Crystal & Case & Theory & Remark & Result \\
\hline
m-Hf0.5Zr0.5O2 (100) slab in vacuum (P21/c, 6 cation layers) & alternating Hf and Zr planes, 4 H2O adsorbed per 27 Å² cell on each surface & r²SCAN+rVV10 & not checked against measurements; some molecules are loosely bound and turn easily; sensitive to the arrangement of H & avg. O bond length (O CN = 4, lower-E_vac side) 2.18 Å; average QTAIM atomic charge of O coordinated to 4 cations at the surface with the lower vacuum level -1.35 e; average bond distance d_avg on the lower-vacuum-level face for OH coordinated by 1 cation 2.02 Å; average OH Bader charge on the termination with the lower vacuum level (species bound to 1 cation) -0.66 e; average bond length d of OH with 2 cation neighbors on the lower-vacuum-level side 2.12 Å; atoms-in-molecules (AIM) charge averaged over OH species bonded to 2 cations on the face with the lower-lying vacuum level -0.67 e \\
m-ZrO2 (-111) slab in vacuum (P21/c, 5 cation layers) & adsorbate density 1 NH3/44 Å² on each face & r²SCAN+rVV10 & not checked against measurements & average metal–oxygen bond distance for surface O bonded to 4 cations 2.20 Å; mean Bader charge of 4-coordinate oxygen at the surface -1.36 e \\